* dissociation of adsorbed CH₃OH into adsorbed CH₃O and adsorbed H on the Ru/Si-terminated (110) surface of CsCl-type RuSi: harmonic transition-state theory on r²SCAN+rVV10//rev-vdW-DF2 (remark: the same calculation in rev-vdW-DF2 missed its lab check on barriers) log10 of the forward rate constant in s⁻¹ at 200 °C 5.3, log10 of the forward rate constant in s⁻¹ at 300 °C 6.5, log10 of the forward rate constant in s⁻¹ at 400 °C 7.5, log10 of the reverse rate constant in s⁻¹ at 300 °C, per site at unit coverages 4.1, base-10 logarithm of the reactive sticking coefficient at 300 °C -3.8
* decomposition of adsorbed CH₃C to adsorbed CH₂C and adsorbed H on silicon-terminated TiSi(210) (indexed with b < c < a): harmonic transition-state theory on r²SCAN+rVV10//rev-vdW-DF2 (remark: the same calculation in rev-vdW-DF2 missed its lab check on barriers) log10 of the forward rate constant in s⁻¹ at 200 °C 7.1, log10 of the forward rate constant in s⁻¹ at 300 °C 8.1, log10 of the forward rate constant in s⁻¹ at 400 °C 8.9, log10 of the reverse rate constant in s⁻¹ at 300 °C, per site at unit coverages 10.5
* elementary step MoO₂Br₂* → MoO₂Br* + Br* on NH-covered Mo(110) with 7.1 preadsorbed NH per nm², 1.12 nm² surface supercell: harmonic transition-state theory on RPBE//rev-vdW-DF2 (remark: the layer rearranges into a higher form than its reference, and a lower one may exist; the layer has a lower arrangement that the search missed; the search may have missed a lower arrangement of the layer; may be too fast, as any rise to the separated fragments isn't counted) log10 of the forward rate constant in s⁻¹ at 200 °C 2.6, log10 of the forward rate constant in s⁻¹ at 300 °C 4.3, log10 of the forward rate constant in s⁻¹ at 400 °C 5.5
* SiHCl* → SiCl* + H* on the Si-terminated Mo₅Si₃(110) surface: harmonic transition-state theory on optB88-vdW//rev-vdW-DF2 (remark: the same calculation in rev-vdW-DF2 missed its lab check on barriers) log10 of the forward rate constant in s⁻¹ at 200 °C 6.1, log10 of the forward rate constant in s⁻¹ at 300 °C 7.2, log10 of the forward rate constant in s⁻¹ at 400 °C 8.0, log10 of the reverse rate constant in s⁻¹ at 300 °C, per site at unit coverages 5.7
* loss of one Cl atom from adsorbed AlCl₃ to the Ru(0001) surface, leaving AlCl₂* and Cl*: harmonic transition-state theory on optB88-vdW//rev-vdW-DF2 (remark: the same calculation in rev-vdW-DF2 missed its lab check on barriers; it probably has a faster way to split; no saddle, as the path falls straight to the products) log10 of the forward rate constant in s⁻¹ at 200 °C 13.0, log10 of the forward rate constant in s⁻¹ at 300 °C 12.9, log10 of the forward rate constant in s⁻¹ at 400 °C 12.9, log10 of the reverse rate constant in s⁻¹ at 300 °C, per site at unit coverages 10.3, base-10 logarithm of the reactive sticking coefficient at 300 °C 0.0
* the reaction CH2C* → CHC* + H* on Si-terminated C49-TiSi2(021) (axes a < c < b): harmonic transition-state theory on rev-vdW-DF2 (remark: this method missed its lab check on barriers) log10 of the forward rate constant in s⁻¹ at 200 °C 6.4, log10 of the forward rate constant in s⁻¹ at 300 °C 7.5, log10 of the forward rate constant in s⁻¹ at 400 °C 8.3, log10 of the reverse rate constant in s⁻¹ at 300 °C, per site at unit coverages 6.7
* *Co(PF₃)₂ → *Co(PF₃) + *PF₃ on the Si-terminated (111) facet of CoSi₂: harmonic transition-state theory on rev-vdW-DF2 (remark: this method missed its lab check on barriers) log10 of the forward rate constant in s⁻¹ at 200 °C 4.2, log10 of the forward rate constant in s⁻¹ at 300 °C 5.7, log10 of the forward rate constant in s⁻¹ at 400 °C 6.7, log10 of the reverse rate constant in s⁻¹ at 300 °C, per site at unit coverages -0.7
* reaction Ir(CH2CHCHCH2)(Cp)* + O* → Ir(CH2CHCCH2)(Cp)* + OH* on Ir(211): harmonic transition-state theory on optB88-vdW//rev-vdW-DF2 (remark: the same calculation in rev-vdW-DF2 missed its lab check on barriers; the barrier may be far too high, as the path may not begin at the reactant's lowest pose) log10 of the forward rate constant in s⁻¹ at 200 °C, per site at unit coverages -9.1, log10 of the forward rate constant in s⁻¹ at 300 °C, per site at unit coverages -5.1, log10 of the forward rate constant in s⁻¹ at 400 °C, per site at unit coverages -2.3, log10 of the reverse rate constant in s⁻¹ at 300 °C, per site at unit coverages -13.4
* the reaction Mo(NH2)Br2* → Mo(NH)Br2* + H* on Mo/N-terminated β-Mo2N(001): harmonic transition-state theory on rev-vdW-DF2 (remark: this method missed its lab check on barriers) log10 of the forward rate constant in s⁻¹ at 200 °C 0.7, log10 of the forward rate constant in s⁻¹ at 300 °C 3.0, log10 of the forward rate constant in s⁻¹ at 400 °C 4.6, log10 of the reverse rate constant in s⁻¹ at 300 °C, per site at unit coverages 1.3
* the reaction SiH2F2* → SiHF2* + H* on Ni-terminated δ-Ni2Si(100) (axes b < a < c): harmonic transition-state theory on r²SCAN+rVV10//rev-vdW-DF2 (remark: the same calculation in rev-vdW-DF2 missed its lab check on barriers; it probably has a faster way to split) log10 of the forward rate constant in s⁻¹ at 200 °C 11.7, log10 of the forward rate constant in s⁻¹ at 300 °C 12.0, log10 of the forward rate constant in s⁻¹ at 400 °C 12.1, log10 of the reverse rate constant in s⁻¹ at 300 °C, per site at unit coverages 12.3, base-10 logarithm of the reactive sticking coefficient at 300 °C 0.0
* H loss from adsorbed cyclopentadienyl to give cyclo[CCHCHCHCH]* and H* on Al-terminated Al₃Ta(110): harmonic transition-state theory on r²SCAN+rVV10//rev-vdW-DF2 (remark: the same calculation in rev-vdW-DF2 missed its lab check on barriers) log10 of the forward rate constant in s⁻¹ at 200 °C -2.1, log10 of the forward rate constant in s⁻¹ at 300 °C 0.5, log10 of the forward rate constant in s⁻¹ at 400 °C 2.3, log10 of the reverse rate constant in s⁻¹ at 300 °C, per site at unit coverages 8.0
* step in which adsorbed W(OH)F₄ and adsorbed H react to give adsorbed WF₄ and adsorbed H₂O on W(110): harmonic transition-state theory on optB88-vdW//rev-vdW-DF2 (remark: the same calculation in rev-vdW-DF2 missed its lab check on barriers; the saddle is only one stage's, and another may be higher; DFT didn't follow the whole path) log10 of the forward rate constant in s⁻¹ at 200 °C, per site at unit coverages -6.2, log10 of the forward rate constant in s⁻¹ at 300 °C, per site at unit coverages -2.8, log10 of the forward rate constant in s⁻¹ at 400 °C, per site at unit coverages -0.4, log10 of the reverse rate constant in s⁻¹ at 300 °C, per site at unit coverages 4.4